compound	symmetry	case	functional	remark	result
tetragonal Pd3Mg	I4/mmm	-	DFT (PBEsol)	-	enthalpy of formation -0.45 eV atom⁻¹
monoclinic Ag3AuZn	C2/c	-	PET-OMat-S (machine-learned potential)	-	average volume per atom 17.2 Å³/atom
tetragonal Y6Fe4AgAu	I4/mmm	-	DFT (r2SCAN)	doubtful: it relaxed to a cell whose proportions differ from the given one's by over 8%	bulk modulus B0 66 GPa
trigonal Nb2MoSe4Te2	P3m1	uniaxial [1-100] strain of -1%	r2SCAN+rVV10	-	average volume per atom 24.0 Å³/atom